DFT results

Compound, Space group, Case, Theory, Remark, Result
m-hafnium(IV) oxide, -, "Mg-Li pair (Mg_{Hf}–Li_{i}), charge 0, spin 1/2, about C1 symmetry, nucleus: Li with 5 O at 1.85 to 2.18 Å, 1 Mg at 2.35 Å and 2 Hf at 2.74 to 2.78 Å, part of the defect, 2.18 Å from the atom with the most spin", HSE06, this charge is never the stable one, ⁷Li principal hyperfine coupling constant of smallest magnitude 1.81 MHz; intermediate-magnitude principal value of the ⁷Li hyperfine tensor -5.56 MHz; largest-magnitude principal value of the ⁷Li hyperfine tensor -6.35 MHz
"Ni/W(110) (single adatom, 1.5% biaxial compression)", -, -, RPBE, the same calculation in r2SCAN+rVV10 missed its lab check on metal adatoms, adatom binding energy relative to the free atom (negative = bound) -4.343 eV
monoclinic gallium sesquioxide, -, "In-In pair (In_{Ga}–In_{Ga}), charge 0, on the Ga site with 6 O at 1.94 to 2.07 Å, atom: O with 3 Ga at 1.85 to 1.95 Å, 3.3 Å from the defect", HSE06 ΔSCF on r2SCAN geometries, such values missed their lab check, ΔEB(O 1s) relative to the same site in the perfect lattice 0.13 eV; O 1s binding energy minus its site-averaged value in the defect-free lattice 0.26 eV
the gas-phase protolysis Mo(CH3O)2Cl2 + CH3OH → Mo(CH3O)3Cl + HCl, -, -, collision-limit rate theory on r2SCAN-D4//ωB97X-D3(BJ), "the same calculation in ωB97M-V missed its lab check on rates; no saddle was found, and the real rate may be far lower", upper bound on log10(k∞/cm³ molecule⁻¹ s⁻¹) at 100 °C -13.9; upper bound on log10(k∞/cm³ molecule⁻¹ s⁻¹) at 200 °C -13.3; upper bound on log10(k∞/cm³ molecule⁻¹ s⁻¹) at 300 °C -12.8; upper bound on log10(k∞/cm³ molecule⁻¹ s⁻¹) at 400 °C -12.5
clean monoclinic ZrO2(001) substrate after CH4 adsorption, -, "coverage 0.93 per nm², intact", r2SCAN+rVV10, "the surface is metastable, as it has a lower form", E_def(surface) 0.03 eV; adsorbate distortion energy 0.02 eV; adsorbate-surface interaction energy E_int at the adsorbed geometry -0.32 eV; nonlocal dispersion contribution to the adsorption energy -0.14 eV; change in zero-point energy upon adsorption 0.04 eV; highest harmonic wavenumber of the adsorbate 3157 cm⁻¹
amorphous gallium zinc oxide with an atomic Ga:Zn ratio of 1:2, -, "O atom (neighbours Ga at 1.91 Å (which has 4 O), Zn at 2.00 Å (4 O), Zn at 2.00 Å (4 O), Zn at 2.04 Å (4 O)), defect-free, quenched sample 5, 1 eV broadening, energy scale calibrated to ZnO's measured peak", LAK with a full core hole on r2SCAN geometries, such values missed their lab check; a learned potential made the glass, oxygen K-edge XAS onset (0.25 Mb cross-section threshold) 532.52 eV; normalized first moment of the O K-edge XAS spectrum over 528–548 eV 538.69 eV; O K-edge XAS peak position (1st of 2 peaks) 534.3 eV; photon energy of O K-edge absorption peak 2 of 2 536.8 eV
uncovered In0.5Ga0.5As (110) crystal face, -, "etch step *GaF + HF(g) → *GaF-F + H (on 1 As) (HF splitting its H-F bond; once the site has reacted with 1 HF), 1.46 nm² cell", transition-state theory on r2SCAN+rVV10, not checked against measurements; a higher saddle may lie on the way; the alloy is an ordered stand-in, log10 of the reaction rate per free site in s⁻¹ from the gas phase at 1 Torr and 250 °C 3.7; log10 of the reaction rate per free site in s⁻¹ from the gas phase at 1 Torr and 600 °C 3.4; log₁₀[k(25 °C)/s⁻¹] for reaction from the adsorbed complex -3.5; log₁₀[k(250 °C)/s⁻¹] for reaction from the adsorbed complex 3.8; log₁₀[k(600 °C)/s⁻¹] for reaction from the adsorbed complex 7.8
vanadium(III) nitride (VN), "P-6m2, no. 187", "Li diffusion via vacancies, on V's site, paired with a vacancy of V", r2SCAN, a structure wasn't relaxed in its final electronic state, QTAIM charge of Li in the ground-state configuration 0.87 e; magnetic moment of the lithium atom in the minimum-energy configuration 0 μ_B; relaxation volume in the lowest-energy state -2.0 Å³; closest Li-N contact in the lowest-energy structure 2.04 Å; closest Li-V contact in the lowest-energy structure 2.58 Å
wurtzite AlN, P63mc, "Ge on Al's site next to Zn on Al's site, charge +1, spin 1/2, about C1 symmetry, nucleus: N with 3 Al at 1.85 to 1.89 Å and 1 Zn at 1.95 Å, 3.29 Å from the atom with the most spin", HSE06, -, ¹⁴N principal hyperfine coupling constant (smallest in magnitude) -1.09 MHz; ¹⁴N principal hyperfine coupling constant (middle by magnitude) -1.14 MHz; A(¹⁴N) principal value (largest in magnitude) 9.66 MHz; core-polarization contribution to the ¹⁴N isotropic hyperfine coupling constant -3.50 MHz
H interstitial in amorphous In-Al-Zn-O (In:Al:Zn = 3:1:2), -, -, DD-PBE0, a learned potential made the glass; not checked against measurements, "(+1/-1) transition level standard deviation over samples (most stable site per charge, only hydride configurations in the -1 state) 0.07 eV"
NH3-induced splitting of Si(OSiH3)3-OH (SiO2 model cluster) at its Si–O bond under aqueous conditions, -, "3 further explicit waters, etchant at 1 mol/L, associative path", ωB97M-V/SMD//B3LYP-D4, this method missed its lab check, "Gibbs free energy of the reactant complex relative to the separated reactants at 25 °C 23.8 kJ/mol; TS2 free energy vs. free reactants (2 H transfers, 25 °C) 134.6 kJ/mol; ΔG of the second intermediate vs. separated reactants (adduct, 25 °C) 133.1 kJ/mol; relative Gibbs energy of the third transition state (hydrogen transfer, 25 °C, separated reactants = 0) 134.4 kJ/mol"
bare GaP(110), -, "etch step *PH2 + *PH → *P + PH3(g) (PH3 forming from PH2 and a neighbouring PH; once the site has reacted with 3 HF), 1.25 nm² cell", r2SCAN+rVV10, not checked against measurements; the initial surface may have a lower form, activation energy barrier 0.81 eV
monolayer GaS on a polar monolayer of α-In2Se3-type Ga2Te3, -, "2×2 on √3×√3 cells, rotated by 30°, the polar layer strained to fit, the polar layer's dipole away from GaS, which lies on its sixfold side", HSE06 on r2SCAN+rVV10 geometries, not checked against measurements, calculated electronic band gap 0.80 eV
clean (110) surface of molybdenum, -, "band of the C-H stretch of CH3 bonded to N (the lower in wavenumber of 2 such; one mode per cell) at the reacting site after the step SiMe3(NMe2) → SiMe3* + NMe2*, 1.1 nm² cell", r2SCAN+rVV10, the product may have lower forms, average length of the bonds undergoing the stretching vibration 1.105 Å; axial component of the bond's Cartesian interatomic force constant 25.8 eV/Å²
reaction SiHCl3* → SiHCl2* + Cl* on Si-terminated MnP-type RhSi(011) (axes b < a < c) precovered with 3.8 CH2CHCH2 per nm², -, 1.58 nm² cell, harmonic transition-state theory on rev-vdW-DF2, "this method missed its lab check on clean surfaces' barriers; the layer has a lower arrangement that the search missed; the layer rearranges into a higher form than its reference, and a lower one may exist; the saddle is mainly another motion than the bond's breaking; may be too fast, as any rise to the separated fragments isn't counted; further bonds break past the saddle", log₁₀ of the forward rate constant kf (s⁻¹) at 200 °C 5.7; log₁₀ of the forward rate constant kf (s⁻¹) at 300 °C 6.8; log₁₀ of the forward rate constant kf (s⁻¹) at 400 °C 7.5
the reaction CH2CHCHCH* + O* → CH2CHCCH* + OH* on Ir(100), -, -, rev-vdW-DF2, this method missed its lab check, activation barrier with respect to the separately adsorbed reactants 1.31 eV